HfO2, tetragonal, S.G. P42/nmc, cation sites 6.25% Al and 6.25% P, relaxed lattice parameters and positions (zero stress), one Hf28Al2P2O64 SQS, no configurational averaging | LDA (remark: the same calculation in r2SCAN+rVV10 missed its lab check; the tetragonal cell is distorted, and is tetragonal only on average) | direction-averaged clamped-strain static permittivity: 28.5 | lowest principal static κ at fixed strain: 19.0 | intermediate principal static dielectric constant at constant strain: 29.2 | largest principal static dielectric constant at fixed strain: 37.1
adsorbed PF3 on the Al/Ir-terminated (110) surface of IrAl, A = 1.02 nm² | rev-vdW-DF2 | work function for an areal density of 3.9 adsorbates per nm²: 5.19 eV | Bader net charge per adsorbed species (mean) at 3.9/nm²: 0.05 e | work function for an areal density of 4.9 adsorbates per nm²: 5.14 eV | Bader net charge per adsorbed species (mean) at 4.9/nm²: 0.03 e | work function for an areal density of 5.9 adsorbates per nm²: 5.07 eV | Bader net charge per adsorbed species (mean) at 5.9/nm²: 0.04 e